Compound	Symmetry	Case	Functional	Density of states within about 0.2 eV of the Fermi level [states/eV per atom]	Spin polarisation near the Fermi level [%]	Largest spin moment on one atom [μB]
TiVI₆	P-31m, trigonal	+0.5% [0001] uniaxial strain	LDA (VWN)	0.752	66.78	2.070